Calculated properties

Task: estimate the r²SCAN+rVV10 result for a titanium dopant on a magnesium site in MgZnSe2 (space group P-4m2, No. 115) (an ordered alloy) (remark: the spin is unsure).
Answer: no. of unpaired electrons for defect charge +2 0.0, no. of unpaired electrons for defect charge +1 1, no. of unpaired electrons for defect charge 0 2, m_loc(Ti), q = +1, PAW-sphere projection 0.92 μB and m_loc(Ti), q = 0, PAW-sphere projection 1.62 μB

Task: estimate the r2SCAN meta-GGA result for an arsenic dopant on an aluminum site in GaAl3P4 (space group P-43m, No. 215) (an ordered alloy).
Answer: no. of unpaired electrons for defect charge +2 0.0, no. of unpaired electrons for defect charge +1 1, no. of unpaired electrons for defect charge 0 0.0 and m_loc(As), q = +1, PAW-sphere projection 0.08 μB

Q: What does r2SCAN meta-GGA give for a copper dopant on a zinc site in MgZnO2 (space group Pmc21, No. 26) (an ordered alloy) (remark: the spin is unsure)?
A: The no. of unpaired electrons for defect charge +1 is 2, the no. of unpaired electrons for defect charge 0 is 1, the no. of unpaired electrons for defect charge -1 is 0.0, the m_loc(Cu), q = +1, PAW-sphere projection is 0.90 μB and the m_loc(Cu), q = 0, PAW-sphere projection is 0.68 μB.

Q: What does r²SCAN+rVV10 give for a copper dopant on an aluminum site in AlSb (space group F-43m, No. 216) (remark: the spin is unsure)?
A: The no. of unpaired electrons for defect charge -1 is 1, the no. of unpaired electrons for defect charge -2 is 0.0 and the m_loc(Cu), q = -1, PAW-sphere projection is 0.14 μB.

Task: estimate the r2SCAN meta-GGA result for an interstitial chromium atom in Aurivillius-phase SrBi2Ta2O9 (space group Cmc21, No. 36) (remark: a lower state may be missing).
Answer: no. of unpaired electrons for defect charge +6 0.0, no. of unpaired electrons for defect charge +5 1, no. of unpaired electrons for defect charge +4 2, no. of unpaired electrons for defect charge +3 3, no. of unpaired electrons for defect charge +2 4 and no. of unpaired electrons for defect charge +1 3

Task: estimate the r²SCAN+rVV10 result for a platinum dopant on a hafnium site in 1T-HfS2 (space group P-3m1, No. 164) (remark: the spin is unsure).
Answer: no. of unpaired electrons for defect charge 0 0.0, no. of unpaired electrons for defect charge -1 1, no. of unpaired electrons for defect charge -2 0.0 and m_loc(Pt), q = -1, PAW-sphere projection 0.39 μB

Q: What does r²SCAN+rVV10 give for a tin dopant on a sulfur site in Ge4Se3S (space group P-1, No. 2) (an ordered alloy)?
A: The no. of unpaired electrons for defect charge +4 is 0.0, the no. of unpaired electrons for defect charge +2 is 0.0 and the no. of unpaired electrons for defect charge 0 is 0.0.

Task: estimate the r2SCAN meta-GGA result for a carbon dopant on an aluminum site in Al8SbAs7 (space group F-43m, No. 216) (an ordered alloy, on the 16e site with 3 As + 1 Sb neighbours at a mean 2.49 Å).
Answer: no. of unpaired electrons for defect charge +1 0.0, no. of unpaired electrons for defect charge 0 1, no. of unpaired electrons for defect charge -1 0.0 and m_loc(C), q = 0, PAW-sphere projection 0.13 μB